DFT results

| Compound | System | Theory | Remark | Result |
|---|---|---|---|---|
| Si0.5Ge0.5(100)-(2×1) slab with every dimer atom bonded to a single Cl | etch step (*Ge)(*Si)SiCl2 → the surface without it + SiCl2(g) (SiCl2 leaving; once the site has reacted with 1 HCl), periodic surface cell, 1.22 nm² in area | HSE06-D3(BJ)//r²SCAN+rVV10 | r2SCAN+rVV10 missed its lab check on barriers; a lower path may exist; includes the strain of a crowded layer; one random arrangement of the alloy; the product is barely a minimum; the saddle may be that of another motion | Ea,rev (from the adsorbed products) 0.02 eV |
| α-cristobalite SiO2(101) with a single-silanol density of 4.9 × 10^14 cm⁻² | etch step (*O)3Si(OH) + HCl(g) + H2O(g) → (*O)3SiCl + H2O(g) + H2O(g) (HCl replacing OH, with H2O as the proton's relay), periodic surface cell, 1.63 nm² in area | r²SCAN+rVV10 | this method missed its lab check on barriers; a higher saddle may lie on the way; the saddle covers only a later part of the step; the saddle covers only part of the step | Ea,rev (from the adsorbed products) 0.34 eV |
| bare Si(100), with buckled dimers (p(2×2)) | etch step (*Si)2(*SiCl)SiCl → (*Si)2SiCl2 + *Si (Cl moving from its neighbour; once the site has reacted with 1 Cl2), 1.18 nm² cell | HSE06-D3(BJ)//r²SCAN+rVV10 | r2SCAN+rVV10 missed its lab check on barriers; the product is barely a minimum | reverse barrier 0.01 eV |
| clean strained Ge(001)-(2×1), ε∥ = −3.0% | reaction BH3(g) → BH2* + H* (dissociative adsorption) at the two atoms of one dimer (bare Ge and bare Ge), slab model with a 2.41 nm² lateral cell | rev-vdW-DF2//r²SCAN+rVV10 | r2SCAN+rVV10 missed its lab check on barriers; other bonds change too | reverse barrier 0.20 eV |